monoclinic SiAs [C2/m, no. 12] was studied in diffusion Monte Carlo on cohesion (with LDA's fixed nodes, against r²SCAN+rVV10), where its correction by diffusion Monte Carlo to the cohesive energy equals -0.18 eV per atom. Rb₂SF₆ [C2/m, no. 12] was studied in diffusion Monte Carlo on cohesion (with LDA's fixed nodes, against r²SCAN), where its correction by diffusion Monte Carlo to the cohesive energy equals -0.13 eV per atom. Within diffusion Monte Carlo on cohesion (with LDA's fixed nodes, against r²SCAN+rVV10), anti-Ruddlesden-Popper Ca₄Sb₂O is found to have a correction by diffusion Monte Carlo to the cohesive energy of -0.37 eV per atom. Within diffusion Monte Carlo on cohesion (with LDA's fixed nodes, against r²SCAN), BaTeO₄ [C2/c, no. 15] is found to have a correction by diffusion Monte Carlo to the cohesive energy of -0.26 eV per atom.